Calculated properties

When a Ga atom (bonded to 5 O at 1.91 to 2.07 Å) in amorphous GaZnO_x (Ga/Zn = 5/1) (defect-free, quenched sample 6) is calculated with HSE06 on r2SCAN geometries (remark: such values missed their lab check; a learned potential made the glass; the sign means little, as η is near 1), the C_Q(⁷¹Ga) is -14.4 MHz.
We ran r2SCAN on a Ga atom (neighbours O at 1.83, 1.86, 1.91 and 1.93 Å; nearest metal Ga at 2.72 Å; 2.26 Å from the defect) at an O vacancy (charge +2; the missing O was bonded to 3 Ga; nearest metals Ga at 1.8 Å, Ga at 2.3 Å, Ga at 2.4 Å, Ga at 2.5 Å and In at 3.5 Å) in amorphous InGaO_x (In/Ga = 1/5) (remark: such values missed their lab check; a learned potential made the glass) and found that its C_Q(⁷¹Ga) is 32.7 MHz and its ηQ is 0.39.